rigid-ion Morse (force field) predicts that lithium niobate-type ZnGeO3 (-1.6% biaxial strain in the (11-20) plane) has an average volume per atom of 9.3 Å3/atom.